Compound  Space group  Method  Remark  Calculated band gap [eV]
CdPb3TeSSe2  Amm2  HISS+SOC  doubtful: so small a gap may close between the k-points  0.0